## RhCuGa$_2$(110) slab [Cmme]
r2SCAN+rVV10 results
surface energy γ: 1.54 J/m²

## Li$_3$Mg$_2$Zn$_7$In$_3$Se$_2$S$_{13}$($\bar{2}$41) slab [P1]
r2SCAN results
surface energy γ: 0.59 J/m²